- RbAmO2F2 (space group R-3m), (11-20) in-plane biaxial strain of +2.25%: PBEsol maximum site-projected spin moment 3.406 μ_B, E_strain 3.703 meV atom⁻¹, average in-plane normal stress (+ tensile, − compressive) 1.502 GPa
- Rh2CoPb (space group I4/mmm): PBEsol volume 14.9 A^3/atom
- KTlBiH (space group P3m1): LDA frequency of the lowest Γ-point optical mode (negative values denote imaginary frequencies) 94.79 cm^-1
- Ga4Al3As7 (space group R3): r²SCAN lattice parameter a 10.61 Å, lattice parameter c 9.826 Å, ρ_calc 4.596 g cm⁻³, mean NN distance 2.455 Å